{"formula": "intermetallic SrPtZn2", "sg": "R3m", "xc": "vdW-DF", "calculated VBM–CBM gap [eV]": 0.00}
{"formula": "rhodium copper germanide (Rh2CuGe)", "sg": "Fm-3m", "xc": "WC", "calculated VBM–CBM gap [eV]": 0.00}
{"formula": "aluminium arsenate", "sg": "I-4", "xc": "DD-r²SCANH", "calculated VBM–CBM gap [eV]": 9.39}
{"formula": "manganese silver gold sulfide (MnAg2AuS4)", "sg": "I-42m", "case": "+1% biaxial strain in the (001) plane", "xc": "DFT-LDA", "calculated VBM–CBM gap [eV]": 0.00}
{"formula": "SrGeO2", "sg": "Pmmn", "xc": "PBEsol+D3", "calculated VBM–CBM gap [eV]": 1.93}
{"formula": "hafnium zirconium tin sulfide (HfZrSnS6)", "sg": "P312", "xc": "rVV10", "calculated VBM–CBM gap [eV]": 0.16}
{"formula": "magnesium cadmium zinc selenide (Mg2CdZnSe4)", "sg": "P-4m2", "case": "+2% biaxial strain in the (110) plane, other dimensions held", "xc": "r²SCANh", "calculated VBM–CBM gap [eV]": 2.58}
{"formula": "PH2F3", "sg": "Cmcm", "case": "at 1.5 GPa", "xc": "HSE06+D3", "calculated VBM–CBM gap [eV]": 8.46}